Calculated properties

| crystal | symmetry | method | calculated minimum direct band gap [eV] | median ħω of optical transitions [eV] |
|---|---|---|---|---|
| Cs3H2F | Cmcm, no. 63 | evGW0@r²SCAN | 5.384 | 14.01 |